Formula  Case  Functional  Remark  Result  observed
rocksalt titanium(IV) carbide  migration of the N interstitial, path: the lowest for long-range travel  PBEsol  a rival form or path lies close; not checked against measurements  diffusion barrier at -1.5% volume change under isotropic (hydrostatic) strain 2.893 eV; diffusion barrier at +1.5% volume change under isotropic (hydrostatic) strain 2.809 eV; diffusion barrier with -2% equibiaxial strain applied in the (001) plane (most favourable orientation) 2.949 eV; diffusion barrier with +2% equibiaxial strain applied in the (001) plane (most favourable orientation) 2.767 eV; migration energy at -1% strain under uniaxial stress along [100], most favorable orientation 2.867 eV; migration energy at +1% strain under uniaxial stress along [100], most favorable orientation 2.829 eV  -
amorphous indium gallium oxide with an atomic In:Ga ratio of 2:1  O atom (bonded to 3 In and 1 Ga at 1.82 to 2.57 Å), defect-free, quenched sample 1  LAK on r2SCAN geometries  such values missed their lab check; a learned potential made the glass  C_Q(¹⁷O) 4.15 MHz  -
the reactant complex of the gas-phase oxidative addition Ru(C6H6) + CH3OH → RuH(C6H6)(CH3O)  triplet  r2SCAN-D4//ωB97X-D3(BJ) (ωB97X-V for some structures)  not checked against measurements  298 K enthalpy referenced to the isolated reactants -72.6 kJ/mol  -
a-HfO2 slab with 6.7 surface OH per nm²  reaction C6H11O* + H* → C6H12O at a full inhibitor layer of 3-hexyne (bound by hexyne + H* → C6H11*; 2.5 per nm²), 1.19 nm² cell  transition-state theory on optB88-vdW//r2SCAN+rVV10  r2SCAN+rVV10 missed its lab check on layers' densities and losses; one patch of a glass that a learned potential made  base-10 logarithm of the per-site net rate in s⁻¹ at 150 °C, assuming no competing reactions -1.3; base-10 logarithm of the per-site net rate in s⁻¹ at 250 °C, assuming no competing reactions 2.6; base-10 logarithm of the per-site net rate in s⁻¹ at 350 °C, assuming no competing reactions 5.2; base-10 logarithm of the per-site net rate in s⁻¹ at 450 °C, assuming no competing reactions 7.1  -
amorphous 10:1:1 indium-gallium-zinc oxide  O atom (bonded to 4 In; 3.06 Å from the defect) at interstitial H (charge -1; as H on metal; nearest metals In at 1.8 Å, In at 1.8 Å, In at 3.2 Å, In at 3.3 Å and In at 3.5 Å)  HSE06 on r2SCAN geometries  such values missed their lab check; a learned potential made the glass; usually not the lowest form at this charge; includes a lasting rearrangement of the glass  C_Q(¹⁷O) -3.01 MHz  -
perovskite SrTiO3  (110) film at -2% biaxial strain, space group Imma, pseudocubic axes a ≤ b, single domain at 0 K and fixed strain  LDA  the same calculation in r2SCAN+rVV10 missed its lab check; functionals disagree on whether it's polar; omits the quantum motion that keeps real SrTiO3 non-polar  out-of-plane εr between E = −1 and +1 MV/cm 200; out-of-plane ΔP at 1 MV/cm 17.64 μC/cm2; energy density ∫E dP on charging to 1 MV/cm along the surface normal 6.57 J/cm³  -
electron-induced heterolytic cleavage SFCl → SCl⁺ + F⁻ in the gas phase  -  B2GP-PLYP-D3(BJ)//ωB97X-D3(BJ)  not checked against measurements  thermodynamic threshold energy at 0 K 9.57 eV  -
amorphous SiO2 dried to 1.4 free OH per nm², with strained Si atoms exposed  reaction O-H* + Ge2H6 → O-GeH2(GeH3)* + H2, 1.45 nm² cell, gas at 10 Pa  transition-state theory on ωB97M-V//r2SCAN+rVV10  r2SCAN+rVV10 missed its lab check on sticking probabilities; one patch of a glass that a learned potential made; the slab has a lower form; with estimated vibrations  lg(k/s⁻¹) for the reaction starting from the adsorbed state, 250 °C -8.9  -
Pt(111)/wz-Al0.67Sc0.33N(0001)/Pt(111) heterostructure under short-circuit conditions  8 cation planes thick, ordered alloy with zigzag chains of the rarer cation, fcc Pt strained to fit the film, abrupt single-domain model, with 1/3 N added for each outermost cation at its top interface, polarized away from the top interface  r2SCAN+rVV10  not checked against measurements; includes any change in the interface's reconstruction  uncorrected N incorporation energy at the stoichiometric interface, referenced to N2 at 0 K 0.80 eV per N added  -
pristine TiN(100)  (2,4-dimethylpentadienyl)(ethylcyclopentadienyl)ruthenium adsorbed on a full inhibitor layer of ethanol (bound by EtOH → C2H5O* + ½ H2; 6.7 per nm²), 1.78 nm² cell  transition-state theory on optB88-vdW//r2SCAN+rVV10  not checked against measurements; with estimated vibrations  log10 of the molecular desorption rate constant in s⁻¹ at 150 °C 11.5; log10 of the molecular desorption rate constant in s⁻¹ at 250 °C 12.9  -
diamond cubic elemental silicon  S at a substitutional site (SSi), net spin 1 μB at charge +1 and 0 μB at charge 0  DD-r2SCAN  -  donor level (+1/0) above Ev 0.86 eV; donor level (+1/0) below Ec 0.29 eV  Si (Fd-3m): defect level below the conduction band = 0.11 eV (for S, donor), defect level below the conduction band = 0.3 eV (single crystal, for S, S0 level (neutral sulfur), donor, thermal emission activation energy, DLTS Arrhenius plot)
reaction Sc(CH3CH(CH2)CH3)Cp2* → Sc(CH3C(CH2)CH3)Cp2* + H* on Al/Sc-terminated Al3Sc(111)  -  harmonic transition-state theory on rev-vdW-DF2  this method missed its lab check on barriers; a pose with a barely broken bond is lower  base-10 logarithm of the forward reaction rate constant in s⁻¹ at 200 °C 9.2; base-10 logarithm of the forward reaction rate constant in s⁻¹ at 300 °C 10.0; base-10 logarithm of the forward reaction rate constant in s⁻¹ at 400 °C 10.6  -